HSE06 (partly with r2SCAN force constants) + T-matrix predicts that Cr on Ge's site in diamond-cubic Ge (space group Fd-3m) (charge -1, 3 unpaired electrons) (remark: not checked against measurements; leaves out scattering by the defect's spin or reorientation; from a small supercell, whose images affect the defect strongly) has a resonant phonon-scattering frequency of 0.82 THz.

DFT (PBEsol) predicts that polar orthorhombic (Pca21) HfO2 with Y on 12.5% of the cation sites and compensating vacancies on 3.12% of the O sites (stress-free, one quasi-random Hf28Y4O62 cell, uniform polarization reversal through the tetragonal structure) has a spontaneous polarization (half the charge switched along c) of 37.9 μC/cm².

rev-vdW-DF2 gives adsorbed CH₃CH₂CH₃ on Ni/Si-terminated NiSi(111) (remark: this method missed its lab check on binding energies) a harmonic free energy of adsorption at 10 Pa (200 °C) of 0.72 eV, a harmonic free energy of adsorption at 10 Pa (300 °C) of 0.93 eV and a harmonic free energy of adsorption at 10 Pa (400 °C) of 1.14 eV.

transition-state theory on RPBE//r2SCAN+rVV10 predicts that the reaction O-AlMe2* + O3 → O-AlMe(CH2-OOOH)* (oxidant's insertion; following O-H* + AlMe3 → O-AlMe2* + CH4; the grafted Al is bonded to one O and one OH of the surface) on α-cristobalite SiO₂(101) with single silanols (one OH per surface Si) at 4.9 per nm² (lateral cell area of 1.63 nm²) (remark: not checked against measurements; a lower path may exist; one determinant describes ozone poorly) has a log10 of the rate of crossing the barrier in s⁻¹ (from the gas at 1 Torr, per free site, 100 °C) of -10.4, a log10 of the rate of crossing the barrier in s⁻¹ (from the gas at 1 Torr, per free site, 200 °C) of -7.8, a log10 of the rate of crossing the barrier in s⁻¹ (from the gas at 1 Torr, per free site, 300 °C) of -6.1 and a log10 of the rate of crossing the barrier in s⁻¹ (from the gas at 1 Torr, per free site, 400 °C) of -4.8.

harmonic transition-state theory on optB88-vdW//rev-vdW-DF2 predicts that the reaction Cu(acac)2* → Cu(CH3C(O)CHC(CH2)O)(acac)* + H* on Al-terminated θ-CuAl2(001) precovered with 1.1 acac per nm² (1.83 nm² cell, acac: acetylacetonate) (remark: the same calculation in rev-vdW-DF2 missed its lab check on clean surfaces' barriers; it may split as it lands; may be too fast, as any rise to the separated fragments isn't counted) has a log10 of the forward rate constant in s⁻¹ (200 °C) of 4.3, a log10 of the forward rate constant in s⁻¹ (300 °C) of 5.7 and a log10 of the forward rate constant in s⁻¹ (400 °C) of 6.6.

r2SCAN meta-GGA gives a Ga atom (bonded to 4 O; 3.81 Å from the defect) at an O vacancy (charge 0; the missing O was bonded to 1 In, 1 Ga and 1 Zn; nearest metals Zn at 1.4 Å, Ga at 1.7 Å, In at 1.9 Å, Zn at 2.8 Å and Zn at 3.4 Å) in amorphous InGaZnO4 of low density (5.53 g/cm³) (remark: not checked against measurements; a learned potential made the glass; with the core hole its sign may differ) an initial-state Ga 1s binding-energy shift (relative to its element's mean in the defect-free film) of 0.11 eV and an initial-state Ga 1s binding-energy shift (relative to the same atom without the defect) of 0.12 eV.

HISS predicts that an O vacancy holding two H in amorphous In-Ga-Zn oxide (In:Ga:Zn = 1:2:1) (mean over sites) (remark: a learned potential made the glass; not checked against measurements; a larger cell would probably lower r2SCAN's barrier at some sites) has a lowest single-hop barrier (charge 0, from two H on metals to H2) of 1.47 eV.

r2SCAN+rVV10 predicts that a TiO₂/SnO₂ superlattice (rutile phase, (001) stacking) (repeating sequence of 3 then 1 cation planes, unstressed cell) (remark: not checked against measurements) has an energy relative to 0.75 rutile TiO2 + 0.25 rutile SnO2 of 71.2 meV per formula unit.

RPBE ΔSCF on r2SCAN+rVV10 geometries gives a C atom (bonded to 3 H and C) of intact adsorbed MeCHO on pristine TiN(100) (at a coverage of 0.86/nm²) (remark: its lab check passed, but had no case like this; the hole is probably overscreened in this small cell) a core-level C 1s binding energy (from the Fermi level, calibrated to one measured line) of 284.97 eV.

CCSD(T)//ωB97X-D3(BJ) predicts that the gas-phase silylation reaction In(CH₃)₃ + SiHCl₃ → In(SiCl₃)(CH₃)₂ + CH₄ (remark: not checked against measurements) has a reaction enthalpy at 298 K of -54.9 kJ/mol.

a collision-limit estimate on ωB97M(2)//PBE0-D3(BJ) gives the gas-phase reaction Zn(acac)2(PMe3) → Zn(acac)2 + PMe3 (acac: acetylacetonato) (remark: not checked against measurements; at the collision or kT/h limit) a log10 of an upper bound on the high-pressure rate constant in s⁻¹ (300 °C) of 13.1.

rev-vdW-DF2 predicts that an ordered monolayer of the thiol C6H6S (R-SH → RS* + H*, R = phenyl, H* on a surface anion) on bare Cu2O(111) (4.84 molecules per nm², 3 per cell) (remark: a non-stoichiometric surface may be more stable; the molecules pull a cation off the surface, and may etch it) has a mean number of bonds to the surface of 2 per molecule and a mean bond length from the molecule's S to the surface's Cu of 2.17 Å.

ωB97M-V/SMD//B3LYP-D4 with 12 explicit outer waters gives the aqueous equilibrium [WOCl(OH)2(H2O)2] + Cl⁻ + H⁺ ⇌ [WOCl2(OH)(H2O)2] + H2O (remark: not checked against measurements, and ωB97M-V/SMD's mean absolute error on binding constants is 1.8 log units) a log10 of the equilibrium constant at 25 °C of 1.2 and a standard Gibbs energy of reaction at 25 °C of -6.6 kJ/mol.

transition-state theory on rev-vdW-DF2//r2SCAN+rVV10 gives bis(2,4-dimethylpentadienyl)ruthenium adsorbed on a full inhibitor layer of aniline (bound by aniline → C6H6N* + ½ H2; 1.9 per nm²), less one molecule per cell, on bare Ru(0001) slab (1.57 nm² supercell, gas pressure 10 Pa) (remark: not checked against measurements; with estimated vibrations) a log10 of the equilibrium fractional coverage by the intact molecule, ignoring reactions (250 °C) of 0.0.

CCSD(T)//ωB97X-D3(BJ) predicts that the gas-phase ion-pair formation e⁻ + Te(OMe) → Te⁻ + OCH3⁺ (rearranged) + e⁻ (remark: not checked against measurements) has a thermochemical threshold energy at 0 K of 7.41 eV.

transition-state theory on r2SCAN+rVV10 predicts that the reaction O-H* + Ta(NtBu)(NEt2)3 → O-Ta(NtBu)(NEt2)2* + HNEt2 (first ligand exchange) on hydroxylated monoclinic-phase HfO₂ (1̄11), OH site density 2.3 per nm² terminal plus 2.3 per nm² bridging (lateral cell area of 1.31 nm²) (remark: this method missed its lab check on barriers; the products lie above the transition state) has a log10 of the rate constant of crossing the barrier in s⁻¹ (from the adsorbed state, 100 °C) of 10.0, a log10 of the rate constant of crossing the barrier in s⁻¹ (from the adsorbed state, 200 °C) of 10.4, a log10 of the rate constant of crossing the barrier in s⁻¹ (from the adsorbed state, 300 °C) of 10.7 and a log10 of the rate constant of crossing the barrier in s⁻¹ (from the adsorbed state, 400 °C) of 10.9.

LAK predicts that dichromium boride (space group I4/mcm) (relaxed using the r2SCAN functional) (remark: the lattice has imaginary phonons at 295 K in one or more functionals) has a product ρλ of resistivity and mean free path (constant mean free path, along a) of 14.6 ×10⁻¹⁶ Ω m², a product ρλ of resistivity and mean free path (constant mean free path, along c) of 5.72 ×10⁻¹⁶ Ω m² and a product ρλ of resistivity and mean free path (constant mean free path, from the conductivity's mean over directions) of 9.64 ×10⁻¹⁶ Ω m².

ωB97M-V//ωB97X-D3(BJ) predicts that the gas-phase dissociation SeH(NMe2)⁺ → Se(NMe2)⁺ + H (remark: not checked against measurements) has a dissociation energy at 0 K of 2.76 eV.

DFT (PBEsol) predicts that TiO₂ (anatase, 8 f.u.) with Ga on 1 of the Ti sites and Cl on 1 of the O sites (space group P1, fully optimized lattice, most stable atomic arrangement found, axes referred to ideal anatase with a ≤ b) (remark: the same calculation in r2SCAN+rVV10 missed its lab check) has a soft-mode frequency along a of 258 cm-1, a soft-mode frequency along b of 275 cm-1, a soft-mode frequency along c of 397 cm-1, a soft-mode share of the ionic permittivity along a of 0.14, a soft-mode share of the ionic permittivity along b of 0.14 and a soft-mode share of the ionic permittivity along c of 0.17.

PBEsol on HSE06 geometries predicts that the model's only O atom bonded to two Ga, one Al and one In in the amorphous InGa3Zn2O8 in a stack of amorphous Al₂O₃/amorphous InGa₃Zn₂O₈ heterostructure (remark: atoms' shifts narrowly missed their lab check; one small model of the interface) has an initial-state O 1s binding-energy shift (relative to the mean line inside the amorphous InGa3Zn2O8) of 0.20 eV.

r2SCAN + Kubo-Greenwood on PBEsol geometries predicts that randomly distributed Mo_Ta substitutional defects in tantalum monocarbide (space group Fm3̄m) (concentration 6% on the tantalum sublattice, 2.9 per 100 sites overall, frozen ions, orientationally averaged) (remark: not checked against measurements) has a residual resistivity of 14.4 μΩ cm and a residual resistivity per defect concentration of 5.0 μΩ cm per % of sites.

r2SCAN meta-GGA predicts that polar o-Hf₀.₅Zr₀.₅O₂ co-doped with cation-site Al (3.12%) and anion-site F (1.56%) (no applied stress, random alloy modelled by one Zr₁₆Hf₁₅AlO₆₃F SQS, single-domain, axis convention: 1 the longest axis, 3 parallel to P on the fluorite-referenced branch) (remark: not checked against measurements) has a piezoelectric constant e33 of -1.39 C/m², a piezoelectric constant e31 of -2.12 C/m², a piezoelectric constant e32 of -1.70 C/m², a piezoelectric constant e15 of -0.39 C/m² and a piezoelectric constant e24 of 0.64 C/m².

transition-state theory on r2SCAN+rVV10 with PBEsol's prefactor predicts that the isolated W adatom on Pt(111) at an A step (square microfacet) (remark: this method missed its lab check on barriers; the adatom is metastable, as it's lower once it enters or rearranges the surface; the program warned about an electronic state; the slab's magnetism may be an artefact) has a rate per path of hopping on the terrace (25 °C) of 1.4e+09 s⁻¹, a rate per path of hopping on the terrace (100 °C) of 6.8e+09 s⁻¹, a rate per path of hopping on the terrace (250 °C) of 4.3e+10 s⁻¹ and a rate per path of hopping on the terrace (400 °C) of 1.2e+11 s⁻¹.

PBEsol on rescaled r2SCAN geometries gives a freestanding 1.12 nm (101̄0) film of molybdenum phosphide (space group P6̄m2) (asymmetric slab of 8 atomic layers, P-terminated top surface, T = 300 K, transport along [0001]) (remark: not checked against measurements) a ballistic conductance per width of 8.82 G₀/nm, a ballistic conductance per cross-sectional area of 0.614 ×10¹⁵ S/m², a ratio to the bulk's ballistic conductance per area of 0.809 and a ratio to the bulk's conductivity (at the same constant relaxation time) of 0.447.

ωB97M-V//r2SCAN+rVV10 gives Hf(NEtMe)4 adsorbed on a free monolayer of WSe2 (molecular adsorption, coverage 0.66 nm⁻²) (remark: not checked against measurements) an adsorption energy (negative if bound) of -1.04 eV.

DD-PBE0 gives a single N-for-O substitution in amorphous-phase Ga₂O₃ (O site, pre-defect bonds to Ga of 1.86/1.86/1.91 Å, EF = EC, vs. ½N₂ and ½O₂) (remark: a learned potential made the glass; not checked against measurements, and a related check on crystals missed; a single hole may be bound too weakly; one site in one model) a formation energy (charge 0) of 4.99 eV.

transition-state theory on r2SCAN-D4//PBE0-D3(BJ) gives the gas-phase reaction ZnMe2 + HF → ZnMeF + CH4 (remark: not checked against measurements; the barrier from the reactants' complex may be much higher) a log10 of the rate per molecule in s⁻¹ under 100 Pa of the co-reactant (200 °C) of 1.6, a log10 of the rate per molecule in s⁻¹ under 100 Pa of the co-reactant (300 °C) of 2.0 and a log10 of the rate per molecule in s⁻¹ under 100 Pa of the co-reactant (400 °C) of 2.3.

optB88-vdW//r2SCAN+rVV10 predicts that the reaction [C8H20NSi]* + HfCl4 → Cl* + [C8H20NSi]HfCl3* at a full inhibitor layer of butyl(dimethylamino)dimethylsilane (bound by SiMe2(nBu)(NMe2) → SiC8H20N* + ½ H2; 2.0 per nm²) on bare W(110) slab (slab cell with a surface area of 1.48 nm²) (remark: not checked against measurements) has a reaction energy (from the separated reactants to the adsorbed products) of 0.30 eV.

r2SCAN-D4//ωB97X-D3(BJ) predicts that gaseous ZnMe(NMe2) (name: (dimethylamido)(methyl)zinc) (remark: not checked against measurements; a structure keeps a stray imaginary mode) has an adiabatic ionization energy of 7.15 eV.

LAK on r2SCAN geometries gives a Ga atom (neighbours O at 1.81, 1.82 and 1.91 Å; H at 1.57 Å; nearest metal Ga at 2.85 Å; 1.57 Å from the defect) at an O vacancy holding two H (charge 0; as two H on metals; the missing O was bonded to 1 In, 1 Ga and 2 Zn; nearest metals In at 1.9 Å, Ga at 2.0 Å, Zn at 2.1 Å, Zn at 2.2 Å and Zn at 3.6 Å) in a-In–Ga–Zn–O with cation ratio In:Ga:Zn = 2:1:1 (remark: such values missed their lab check; a learned potential made the glass; the sign means little, as η is near 1) a quadrupole coupling C_Q of ⁷¹Ga of 21.2 MHz and a field-gradient asymmetry η of 0.90.

HSE06 hybrid DFT gives Ga on Hf's site in HfZrO4 (space group Pc) (net spin 1 μB at charge 0 and 0 μB at charge -1) (remark: the same atoms are lower as another defect; such values missed their lab check) an effective phonon energy (charge 0, along the 0/-1 configuration coordinate) of 28 meV, a relaxation energy (charge -1, from the geometry of charge 0) of 1.40 eV, a Huang Rhys factor (charge -1, from the geometry of charge 0) of 38, an effective phonon energy (charge -1, along the 0/-1 configuration coordinate) of 32 meV and an emission width at 0 K (electron capture at charge 0) of 0.56 eV.

DD-PBE0 on HSE06 geometries gives an aluminum-vacancy complex in diamond cubic silicon (space group Fd3̄m) (charge -2, spin 1/2, about C2h symmetry, nucleus: Si with 4 Si at 2.36 to 2.39 Å, 4.02 Å from the atom with the most spin, mean of 4 alike) (remark: the isotropic part lacks core polarization) an isotropic ²⁹Si hyperfine coupling a of -5.49 MHz and an axial ²⁹Si hyperfine coupling b (A∥ = a + 2b) of -1.28 MHz.